[HSE06-D3(BJ)//r2SCAN+rVV10] clean Si(001)-(2×1) surface, neutral S atom on Si's site, slab model with a 2.36 nm² lateral cell (remark: r2SCAN+rVV10 missed its lab check; its electronic state is in doubt; the reference's carrier lies at the surface, so it depends on that one's depth): E_seg(9→1), top layer, negative = favourable = -3.28 eV, segregation energy from layer 9 to layer 2, negative if favorable = -1.37 eV, ΔE(9→3) under a dimer row, negative when favorable = -1.30 eV, E(layer 4, between dimer rows) − E(layer 9) = -0.21 eV